Simulation summary

Calculations on CdZnAs4 [F222] with r2SCANh yield a static dielectric constant ε0 of 17.3.

Calculations on Fe4B6O13 [Cm] with r2SCAN+U, with HSE06's ε∞ yield a static dielectric constant ε0 of 7.7.

Calculations on YAu8Sc7S16 [Pm] with r2SCANh yield a static dielectric constant ε0 of 15.0.

With r2SCANh, we obtain for Zn2Ge2AsP3 [C2] a static dielectric constant ε0 of 11.9.

With DFT-r2SCAN, we obtain for thallium indium sulfide [R-3m] a static dielectric constant ε0 of 40.3. When TlInS2 (C2/c) is measured, the static permittivity is 16 (single crystal, along c, approximate, weakly dependent on temperature and frequency).

With r2SCANh, we obtain for rock-salt calcium monotelluride [Fm-3m] a static dielectric constant ε0 of 11.2.

With DFT-r2SCAN, we obtain for HfB2O5 [Pbcn] a static dielectric constant ε0 of 7.7.

Calculations on Y2AlMoO6 [P21/c] with r2SCAN+U, with HSE06's ε∞ yield a static dielectric constant ε0 of 16.5.